First-principles data

DFT-LDA gives the (10-10) facet of hexagonal RhMn5 (space group P-62m) (3.8 Å film) (remark: doubtful: the cells may differ in a second way, such as a distortion that only some of them made, so their differences needn't come from the stated change) a WF of 3.97 eV.
HSE predicts that the (110) facet of orthorhombic Sn2InPd2RhY3 (space group Amm2) (3.6 Å film) has a WF of 3.29 eV.
HSE12 gives the (100) facet of triclinic Bi2HgSn2 (space group P-1) (8.8 Å film) a WF of 4.33 eV.
GGA-PBEsol predicts that the (100) surface of CrRh (space group Cmmm) (11.4 Å film) has a WF of 4.88 eV.
GGA-PBEsol gives the (001) facet of monoclinic In3Pd2Sr2 (space group C2/m) (20.9 Å film) a WF of 3.70 eV.
HSE predicts that a slab cut parallel to the (110) plane of PtCo2 (about 7 Å thick ({100} on the underlying cubic axes), with Rh for the outermost Co) (remark: doubtful: the cells may be in different spin or electronic states, so their differences needn't come from the stated change) has a WF of 5.06 eV.
HSE gives the (110) facet of orthorhombic Pt2La3Ca (space group Pmc21) (13.0 Å film) a WF of 2.62 eV.
GGA-PBEsol gives the (110) facet of Heusler GaNi2Ta (10.4 Å film) a WF of 4.57 eV.